DFT results

Crystal	Case	Functional	Remark	Result
amorphous In-Ga-Zn oxide (In:Ga:Zn = 1:4:1)	Ga atom (neighbours O at 1.86, 1.86 and 1.88 Å; H at 1.60 Å; nearest metal Ga at 3.02 Å; 1.6 Å from the defect) at an O vacancy holding two H (charge 0; as two H on metals; the missing O was bonded to 3 Ga; nearest metals Ga at 1.8 Å, Ga at 2.0 Å, Ga at 2.4 Å, Ga at 2.8 Å and Zn at 3.2 Å)	HSE06 on r2SCAN geometries	such values missed their lab check; a learned potential made the glass	C_Q(⁷¹Ga) 18.8 MHz; EFG asymmetry parameter η 0.79
wurtzite Al$_{0.75}$Sc$_{0.25}$N containing 16.7 at.% lanthanum relative to total cations	(0001) film at +3% biaxial strain, one quasi-random Al28Sc12La8N48 cell	DFT-PBEsol	not checked against measurements	piezoelectrically stiffened longitudinal sound velocity along the c axis 7.01 km s⁻¹